InGaZnO4 (amorphous, quench rate = 270 K/ps), Zn atom (bonded to 4 O; 2.49 Å from the defect) at interstitial H (charge +1; as a hydroxyl; nearest metals Ga at 2.5 Å, Zn at 2.5 Å, Ga at 2.7 Å, Ga at 3.4 Å and In at 3.4 Å) by r2SCAN (remark: such values missed their lab check; a learned potential made the glass) => ⁶⁷Zn C_Q -21.1 MHz, η (EFG) 0.71